Simulation summary

1. V3NbO8 in Cm: r2SCAN+U net magnetization 0.00 Bohr magnetons per atom
2. Zn6Hf2Mg in P6/mmm: DFT-r2SCAN net magnetization 0.00 Bohr magnetons per atom
3. Pu2YF8 in C2/m: r2SCAN+U net magnetization 1.00 Bohr magnetons per atom
4. V2YBa2F11 in P3_2: r2SCAN+U net magnetization 0.00 Bohr magnetons per atom
5. Mo6Zn7O24 in P-1: r2SCAN+U net magnetization 0.00 Bohr magnetons per atom
6. CrSnS2 in R-3m: DFT-r2SCAN net magnetization 0.00 Bohr magnetons per atom
7. IrSrBa2 in Cmcm: r2SCAN+rVV10 net magnetization 0.05 Bohr magnetons per atom
8. RuCr2Ta3 in P4/mmm: DFT-r2SCAN net magnetization 0.14 Bohr magnetons per atom
9. PdSrAsO6 in P312: DFT-r2SCAN net magnetization 0.11 Bohr magnetons per atom
10. GaNiAg2F7 in Imma: r2SCAN+U net magnetization 0.00 Bohr magnetons per atom
11. Pt2V in Cmcm: DFT-r2SCAN net magnetization 0.00 Bohr magnetons per atom
12. YbB12 in Fm-3m: DFT-r2SCAN net magnetization 0.00 Bohr magnetons per atom
13. YSc in Pnma: DFT-r2SCAN net magnetization 0.68 Bohr magnetons per atom
14. Ru2ScB3 in Cmcm: DFT-r2SCAN net magnetization 0.01 Bohr magnetons per atom
15. PtCdCuO4 in Imma: r2SCAN+U net magnetization 0.00 Bohr magnetons per atom
16. Ba6Au3Ge in P21/m: DFT-r2SCAN net magnetization 0.04 Bohr magnetons per atom